| Compound | Space group | System | Theory | Remark | Result |
|---|---|---|---|---|---|
| Si | P6_3/mmc | - | AM05 | doubtful | mean Fermi velocity 14.46 10⁵ m/s |
| WMoRuO9 | P4mm | ε_biax = +2% in the (110) plane | TPSS | - | theoretical band gap 0.00 eV |
| Sn3Si5 | R3m | ε_biax = +2.4% in the (0001) plane | MACE-MPA-0 (machine-learned potential) | - | energy relative to the unstrained cell 11.05 meV/atom; mean in-plane stress, positive in tension 2.764 GPa |
| rock-salt ScS | Fm-3m | +4.5% biaxial strain in the (111) plane, other dimensions held | DFT (PBEsol) | - | density of states within about 0.2 eV of the Fermi level 0.563 states/eV per atom; mean Fermi velocity 6.764 10⁵ m/s; energy relative to the unstrained cell 46.92 meV/atom; mean in-plane stress, positive in tension 9.061 GPa |
| MoMnP2 | P-3m1 | lattice fixed to that of CrMnP2 | DFT (PBE) | - | net magnetic moment 0.32 μB/atom |
| Sn2GeSi | P-4m2 | - | PBE+D3 | doubtful | elastic constant C44 37.23 GPa; Poisson's ratio (Hill average) 0.261; Vickers hardness (empirical estimate) 4.469 GPa; longitudinal speed of sound in a polycrystal 4.313 km/s; transverse speed of sound in a polycrystal 2.451 km/s; elastic Debye temperature 265.6 K |
| Ru3ZrN4 | C2/m | - | DFT (r2SCAN) | - | volume 10.3 Å³/atom |
| Cd2SeTe | Pmn2_1 | - | PBEsol+D3 | - | volume 30.3 Å³/atom |
| HfCoSi | F-43m | - | DFT (PBEsol) | - | elastic Debye temperature 309.7 K |
| Fe3Pt3PdNi5 | Pm | - | PET-OMat-S (machine-learned potential) | - | formation energy -0.14 eV/atom |
| GePb3C3Sn | P3m1 | at p = 6 GPa | SCAN | - | density of states within about 0.2 eV of the Fermi level 0.187 states/eV per atom |
| PbBr2 | - | sheet, +4.8% biaxial strain in its plane | DFT (PBEsol) | - | ionization energy 6.87 eV |